First-principles data

We ran r2SCAN meta-GGA on CaPt4Al6 (P-6m2, No. 187) and found that its hyperbolic window width is 0.00 eV and its average interband ε₂ between 800 and 2500 nm is 49.

When Ba2IrAuN (P4/mmm, No. 123) is calculated with r2SCAN+rVV10, the hyperbolic window width is 0.17 eV and the average interband ε₂ between 800 and 2500 nm is 9.3.

When BaSr2Au6 (P6/mmm) is calculated with r2SCAN meta-GGA, the hyperbolic window width is 0.00 eV and the average interband ε₂ between 800 and 2500 nm is 12.

When Y3Mg3Zn2Al (P-62m, No. 189) is calculated with r2SCAN meta-GGA, the hyperbolic window width is 0.00 eV and the average interband ε₂ between 800 and 2500 nm is 35.